Calculated properties

SrZrNbIr2 [I-4m2]; r2SCAN; calculated energy band gap: 0.00 eV
tetragonal Na4Se4Sn [P-42_1c, #114]; HSE06; calculated energy band gap: 2.47 eV; vs experiment: Na4Se4Sn (tetragonal): band gap = 2.17 eV (single crystal)
Np2O2S [P-3m1]; r2SCAN; mean atoms-in-molecules (AIM) charge on Np: 2.04 e; mean atoms-in-molecules (AIM) charge on O: -1.36 e; mean atoms-in-molecules (AIM) charge on S: -1.36 e
rhombohedral Cl6In2LaNa [R3, #146]; r2SCAN+rVV10; number of electrons in occupied 3p states per Cl atom: 5.5; centroid of the occupied Cl 3p PDOS (E_VBM = 0): -2.28 eV
rock-salt indium phosphide; r2SCAN; real part ε_1 of the complex permittivity for 633 nm light: 21; imaginary dielectric function ε_2(633 nm): 5.5
rhombohedral F6MnRe [R-3, #148]; HSE06; calculated energy band gap: 4.10 eV
triclinic C11H17NO9Zn [P1, #1]; r2SCAN+rVV10; minimum H–O interatomic distance: 0.97 Å; minimum N–H interatomic distance: 1.02 Å; minimum H–C interatomic distance: 1.08 Å; minimum C–O interatomic distance: 1.25 Å; C–C nearest-neighbor distance: 1.38 Å; minimum Zn–O interatomic distance: 2.02 Å
tetragonal AsBaMn2P [I4mm, #107]; r2SCAN; net magnetic moment μ: 0.00 μ_B/atom